Calculated properties

RPBE//rev-vdW-DF2 predicts that the reaction Ir(C2H4)2(Cp)* → Ir(C2H4)2* + (Cp)* on Ir(111) (remark: this method puts whole depositions too far uphill) has a reaction energy relative to isolated adsorbed species, without coadsorbate interactions of -1.78 eV. transition-state theory on r2SCAN+rVV10 gives the reaction Hf(NMe2)4 → C8H23HfN4* + H* (by C-H scission; Hf(NMe2)4 = tetrakis(dimethylamido)hafnium) at a full inhibitor layer of 3-hexyne (bound by hexyne → C6H9* + ½ H2; 3.4 per nm²) on clean W(110) (supercell area 1.48 nm², p_gas = 10 Pa) (remark: not checked against measurements; an unconfirmed saddle; with estimated vibrations) an activation energy of the reaction from the adsorbed state, from the local Arrhenius slope at 250 °C of 1.59 eV, a log10 of the first-order pre-exponential factor for reaction of the adsorbed species in s⁻¹ at 250 °C of 8.5, a log k (base 10, k in s⁻¹) for the surface reaction from the adsorbed state at 250 °C of -6.8 and a log10 of the probability of reaction per gas-surface collision at 250 °C of -19.9. a collision-limit estimate on r2SCAN-D4//PBE0-D3(BJ) gives the gas-phase reaction V(NHMe)4 → V(NHMe)3 + NHMe (remark: not checked against measurements) a maximum possible log10 k∞ at 200 °C, k∞ in s⁻¹ of -14.3, a maximum possible log10 k∞ at 300 °C, k∞ in s⁻¹ of -8.3 and a maximum possible log10 k∞ at 400 °C, k∞ in s⁻¹ of -4.1. LAK + Boltzmann transport with a constant relaxation time predicts that rhombohedral Sn₄P₃ (tetratin triphosphide) (R-3m) (after r2SCAN structural relaxation) (remark: the same calculation in r2SCAN missed its lab check on Hall coefficients for a constant mean free path; the mean Hall coefficient's sign depends on the scattering that is assumed) has a low-field ordinary Hall constant at 295 K for a field applied along the a direction (positive if hole-like) of -1.92 ×10⁻¹⁰ m³/C, a RH (ordinary, B → 0, B ∥ c, T = 295 K, negative if electron-like) of -3.56 ×10⁻¹⁰ m³/C and a low-field ordinary Hall constant at 295 K, averaged over field directions (positive if hole-like) of -2.46 ×10⁻¹⁰ m³/C. r2SCAN+rVV10 gives a parallel bilayer of WS2 on MoS2 in AbA CaC stacking (sites lettered from the bottom, anions in capitals, strained to a common lattice, doped by two symmetric gates, carriers at 300 K, atoms held fixed) (remark: not checked against measurements; rough if the carriers fill a light pocket) a Fermi level (VBM set to zero) when doped with 3×10¹³ holes per square centimetre of -72 meV, a Fermi level (VBM set to zero) when doped with 1×10¹³ holes per square centimetre of -11 meV, a Fermi level (VBM set to zero) when doped with 0.3×10¹³ holes per square centimetre of 30 meV, an EF − E_CBM at an electron doping of 0.3×10¹³ cm⁻² of -26 meV, an EF − E_CBM at an electron doping of 1×10¹³ cm⁻² of 15 meV and an EF − E_CBM at an electron doping of 3×10¹³ cm⁻² of 58 meV. r2SCAN+rVV10 predicts that 4H-SiC(0001), with one H on each top Si atom, after adsorbing 3.1 HF per nm² (surface unit cell of 0.98 nm²) (remark: a rebuilt layer, which a real surface needn't reach; from a provisional projection; on the hexagonally stacked one of this polytype's two terraces) has an arithmetic mean of the F-Si ICOHP over added F atoms bonded to 1 Si of -8.57 eV and an average F–Si ICOBI of added F atoms coordinated to 1 Si of 0.65. DD-RSH-CAM gives Pd on Si's site in zinc-blende GeSi (F-43m) (remark: unreliable, as a larger cell changes the relaxation energy greatly) an average phonon energy ⟨ħω⟩ for hole trapping at a defect of charge -1 of 28 meV. HISS gives Hf at a substitutional site (Hf_{C}) in diamond (carbon) (spin state with total moment 0 μB for defect charge 0 and 1 μB for defect charge -1) (remark: such barriers missed their lab check, and real ones can be far lower) an Eb,n (classical, CC diagram, q = 0 before capture) of 0.03 eV. PBEsol on r2SCAN+rVV10 geometries gives the 3-cation-layer free-standing (0001) slab of hexagonal wurtzite ZnO (P63mc) (2×2 in-plane supercell, A = 36 Å², 2 OH⁻ added to the positive termination and an equal number of H⁺ to the negative one) (remark: not checked against measurements) an E_surf (mean of both faces, relative to the crystal and free H2O at 0 K) of 0.5 J m-2 and a formation energy from bulk wurtzite (P63mc) and free H₂O molecules at 0 K of 173.4 meV per cation. r2SCAN with HSE06 band edges gives a Sn atom occupying a C lattice site (Sn_{C}) in monoclinic B₄C (boron carbide) (Cm) (at the 2a Wyckoff position with 6 B nearest neighbours, average distance 1.74 Å) (remark: a charge may not be stable; the host's gap may be too narrow) a (2−/0) CTL above the VBM of 3.60 eV and a (2−/0) CTL below the CBM of 0.20 eV. r2SCAN+rVV10 gives wurtzite-type GaN with zinc substituted on 16.7% and niobium on 8.33% of the cation sites (σ = 0, single SQS configuration, Ga₃₆Zn₈Nb₄N₄₈) (remark: not checked against measurements) an a-axis lattice parameter of 3.214 Å and a cell parameter c of 5.202 Å. HSE06 ΔSCF on r2SCAN+rVV10 geometries gives a C atom (in C4H10Al; bonded to 2 H, C and Al; C-C 1.53 Å, C-Al 1.97 Å) of reacted AlEt3 (split into C4H10Al (on O) and C2H5 (on Ga)) on non-crystalline InGaZnO₄ carrying 6.9 OH per nm² of surface (θ = 0.86 nm⁻²) (remark: its lab check passed, but had no case like this; one small patch, and a learned potential made the glass; the surface is metastable, as it has a lower form; other products may be lower) a binding energy Eb of the carbon 1s level with respect to the vacuum level of the surface without adsorbates (calibrated to one measured line) of 288.41 eV. a mean-field microkinetic model on r2SCAN+rVV10//rev-vdW-DF2 (worse than guessing on published processes) gives thermal ALD of RhAl on Al/Rh-terminated RhAl(110) from Rh(CH2CHCH2)3, then AlH(CH3)2 (doses: 10 Pa for 2 s then 100 Pa for 10 s, with 5 s purges) (remark: this model missed its lab check; the model has no sink for the precursor's carbon, so any that stays limits growth; the cycles deposit an excess of the co-reactant's metal, with solid C favoured; the co-reactant alone keeps depositing its own metal) a net number of Al atoms deposited per unit area per cycle at 300 °C of 3.2 atoms/nm², a net number of Rh atoms deposited per unit area per cycle at 300 °C of 0.00 atoms/nm², a net number of Al atoms deposited per unit area per cycle at 400 °C of 320 atoms/nm² and a net number of Rh atoms deposited per unit area per cycle at 400 °C of 0.00 atoms/nm². HSE06 on r2SCAN geometries predicts that a Zn atom (bonded to 3 O; to 4 O without the defect; 1.50 Å from the defect) at an O vacancy (charge 0; the missing O was bonded to 1 Ga and 3 Zn; nearest metals Zn at 1.5 Å, Ga at 1.7 Å, Zn at 1.8 Å, Zn at 2.5 Å and Ga at 3.3 Å) in gallium zinc oxide (amorphous, 1 Ga per 1 Zn) (remark: such values missed their lab check; a learned potential made the glass) has a nuclear quadrupole coupling constant C_Q of ⁶⁷Zn of 17.5 MHz. HSE06 ΔSCF on r2SCAN+rVV10 geometries predicts that a C atom (bonded to H and 2 C; one of 5 alike) of intact adsorbed PhSH on dried amorphous SiO2, with strained, exposed Si and 1.4 free OH per nm² (coverage 0.69 per nm²) (remark: not checked against measurements; one small patch, and a learned potential made the glass; the surface is metastable, as it has a lower form) has a core-level C 1s binding-energy shift (relative to C bonded to H and 2 C in gaseous PhSH, 1.39 and 1.39 Å from its heavy neighbours) of 0.40 eV. transition-state theory on r2SCAN-D4//PBE0-D3(BJ) predicts that the gas-phase reaction InMe2Et → InHMe2 + C2H4 (remark: not checked against measurements) has a base-10 logarithm of the high-pressure limiting rate constant (in s⁻¹) at 200 °C of -3.4, a base-10 logarithm of the high-pressure limiting rate constant (in s⁻¹) at 300 °C of -0.7 and a base-10 logarithm of the high-pressure limiting rate constant (in s⁻¹) at 400 °C of 1.3. r2SCAN with semicore states gives an O atom (bonded to 2 Ga and 1 Zn at 1.84 to 1.99 Å) in amorphous indium gallium zinc oxide with an atomic ratio of In:Ga:Zn = 1:3:2 (defect-free, melt-quenched sample 7) (remark: such values missed their lab check; a learned potential made the glass) a nuclear quadrupole coupling constant C_Q of ¹⁷O of 5.47 MHz. DFT-r2SCAN predicts that an In atom (bonded to 6 O at 2.06 to 2.55 Å) in amorphous In-Ga-Zn oxide (In:Ga:Zn = 1:1:4) (defect-free, quenched sample 3) (remark: such values missed their lab check, which had only other elements; a learned potential made the glass; the sign means little, as η is near 1) has a ¹¹⁵In NQCC (C_Q) of -232 MHz and a quadrupolar asymmetry of 0.98. HISS + transition-state theory with a kT/h prefactor gives an intact In–O bond close to the interface between amorphous SiO₂ and the amorphous InGaZnO₄ beneath it (model 2) (0.4 Å into the amorphous SiO2 from interface 1, total charge 0, reaction: among the atoms of In-O + H2, a step that breaks H-H and forms In-H and O-H) (remark: one path at one site in one model; a more direct path may be much lower; not checked against measurements) a decadic logarithm of the forward rate constant in 1/s, corrected for zero-point energy, at 125 °C of -8.3, a decadic logarithm of the forward rate constant in 1/s, corrected for zero-point energy, at 400 °C of 0.6, a common logarithm of the zero-point-corrected back-reaction rate in s⁻¹ at 125 °C of 9.8 and a common logarithm of the zero-point-corrected back-reaction rate in s⁻¹ at 400 °C of 11.3. ωB97M-V//ωB97X-D3(BJ) predicts that the fragmentation of gaseous CoO(OH) into CoO and OH⁻ upon electron capture (remark: not checked against measurements) has a thermochemical threshold Eth(0 K) of 2.10 eV. RPBE predicts that P at a substitutional site (P_{Fe}) in bcc iron (Im-3m) (remark: this method missed its lab check) has a diagonal component of the isotropic elastic dipole tensor, P11 = P22 = P33 (positive for lattice expansion) of 0.8 eV. PBE0-D3(BJ)//ωB97X-D3(BJ) gives the gas-phase dissociative ionization e⁻ + AlMe(Me-amd) → AlMe⁺ + Me-amd + 2 e⁻ (Me-amd: N,N'-dimethylacetamidinato) (remark: not checked against measurements) a thermochemical threshold Eth(0 K) of 11.07 eV. DFT-r2SCAN gives polar o-ZrO₂ with 9.38% of the cations replaced by Cd and 4.69% of the O sites left vacant as compensation (σ = 0, single SQS configuration, Zr₂₉Cd₃O₆₁) (remark: the polar phase is strongly distorted; linear only in small fields) a mean strain-clamped static permittivity, electronic plus ionic of 31.2, a static dielectric constant along the long a axis at fixed strain of 24.8, a static dielectric constant along b at fixed strain of 28.5 and a polar-axis (c) static dielectric constant, strain-clamped of 40.4. DFT-r2SCAN predicts that an O atom (of a hydroxyl; neighbours Ga at 2.05 Å (which has 5 O), In at 2.15 Å (3 O); H at 0.969 Å; 0.97 Å from the defect) at interstitial H (charge -1; as a hydroxyl; nearest metals Ga at 2.4 Å, In at 2.5 Å, Ga at 3.0 Å, In at 3.3 Å and Ga at 3.3 Å) in amorphous indium gallium zinc oxide with an atomic ratio of In:Ga:Zn = 1:2:1 (remark: not checked against measurements; a learned potential made the glass; metals trap two of the electrons, and in HSE06 such forms are almost never as stable as charge +1; includes a lasting rearrangement of the glass; without the cell's charged background, about 0.2 eV higher per unit of positive charge; with the core hole its sign may differ) has an O 1s XPS binding energy shift (initial-state approximation) referenced to the mean of all O sites in the defect-free film of 0.36 eV and an initial-state O 1s core-level binding energy shift relative to the same atom in the defect-free structure of 0.36 eV.